Calculations on CrPSe3 (space group P-1, No. 2) with r2SCAN+rVV10 yield an enthalpy of formation of -0.45 eV/atom.